crystal  case  theory  remark  result
amorphous InGaZnO4 (cooled at 270 K/ps)  O atom (bonded to 1 Ga and 2 Zn; 2.02 Å from the defect) at interstitial H (charge +1; as a hydroxyl; nearest metals Zn at 2.6 Å, Ga at 2.7 Å, In at 2.7 Å, Zn at 2.7 Å and Zn at 2.8 Å)  r2SCAN meta-GGA  such values missed their lab check; a learned potential made the glass  quadrupole coupling C_Q of ¹⁷O 4.58 MHz; field-gradient asymmetry η 0.69
Te-doped polar orthorhombic Hf₀.₅Zr₀.₅O₂ (Pca2₁) with Te on 3.12% of cation sites  stress-free, one quasi-random Zr16Hf15TeO64 cell  r2SCAN+rVV10  -  mean Born effective charge of Te 5.55 e; mean Born effective charge of Hf 5.27 e; mean Born effective charge of Zr 5.34 e; mean Born effective charge of O -2.66 e
rhombohedral barium metatitanate  La-for-Ti substitution  HSE06 hybrid DFT  less sure for a partly filled d or f shell; the host's gap is unsure; not checked against measurements  transition level above valence band (0/-1) 0.57 eV; transition level below conduction band (0/-1) 3.72 eV
NH₃* → NH₂* + H* on Si-terminated HfSi(210) (b < c < a)  -  harmonic transition-state theory on r2SCAN+rVV10//rev-vdW-DF2  the same calculation in rev-vdW-DF2 missed its lab check on barriers  log10 of the forward rate constant in s⁻¹ (200 °C) 0.6; log10 of the forward rate constant in s⁻¹ (300 °C) 2.7; log10 of the forward rate constant in s⁻¹ (400 °C) 4.1; log10 of the backward rate constant in s⁻¹ (300 °C, per site at unit coverages) 5.3; log10 of the reaction probability per collision from the gas (300 °C) -0.8
gas-phase dissociative electron attachment e⁻ + SnMe3(acac) → SnMe3 + acac⁻  acac: acetylacetonato  r2SCAN-D4//ωB97X-D3(BJ)  not checked against measurements  thermochemical threshold energy at 0 K 0.45 eV
reaction HCl* + O* → OH* + Cl* on Al-terminated θ-CuAl2(001)  -  harmonic transition-state theory on optB88-vdW//rev-vdW-DF2  the same calculation in rev-vdW-DF2 missed its lab check on barriers; a lower minimum than the products' lies just after the saddle; no saddle, as the path falls straight to the products  log10 of the backward rate constant in s⁻¹ (300 °C, per site at unit coverages) 7.4
pristine platinum (111) surface  one impact of a neutral 6.8 eV Xe atom, incident at 45° from the normal, on a line that passes 1.71 Å from Pt at the top and 0.47 Å from Pt at the top, slab at 0 K, at the moment of the greatest force on the projectile  r2SCAN meta-GGA  not checked against measurements; one trajectory, not a mean  potential energy (relative to the slab at rest and the projectile far away) 2.17 eV
CuAu-I GaAlAs₂  Y-for-Ga substitution, an ordered alloy  HSE06 hybrid DFT  -  distance from the Y atom to its nearest neighbour, As (charge 0) 2.72 Å; displacement of the Y atom from the lattice site (charge 0) 0.05 Å
a-InGaZnO (In:Ga:Zn = 1:1:4)  O atom (bonded to 2 Ga and 1 Zn; 3.98 Å from the defect) at interstitial H (charge -1; as H on metal; nearest metals Zn at 1.7 Å, In at 1.9 Å, Zn at 2.5 Å, In at 2.9 Å and Zn at 3.2 Å)  r2SCAN meta-GGA  such values missed their lab check; a learned potential made the glass; usually not the lowest form at this charge  quadrupole coupling C_Q of ¹⁷O 5.53 MHz; field-gradient asymmetry η 0.26
bixbyite (Ia-3) In₂O₃ with a hydroxylated (111) face carrying bridging OH at an areal density of 3.4 nm⁻²  N atom (in C6H18HfN3; bonded to 2 C and Hf; accepting an H bond from O; one of 3 alike) of the adsorbed product of the step O-H* + Hf(NMe2)4 → O-Hf(NMe2)3* + HNMe2, coverage 0.56 per nm²  PBEsol ΔSCF on r2SCAN+rVV10 geometries  not checked against measurements; the product may have lower forms  core-level N 1s binding-energy shift (relative to N bonded to 2 C and Hf in gaseous Hf(NMe2)4) -1.10 eV
Ga-doped polar orthorhombic Hf₀.₅Zr₀.₅O₂ (Pca2₁) with Ga on 18.8% of cation sites and charge-compensating vacancies on 4.69% of O sites  stress-free, one quasi-random Hf13Zr13Ga6O61 cell  DFT-LDA  not checked against measurements  lattice constant a 5.158 Å; lattice constant b 4.969 Å; lattice constant c 5.010 Å
transition state of sulfur in-diffusion at the (111) surface of iridium  1.7 S atoms/nm², between its most stable site on the surface and that up to 2.15 Å deep  rev-vdW-DF2  -  largest displacement of a host atom 1.31 Å; strain energy of the host lattice 4.70 eV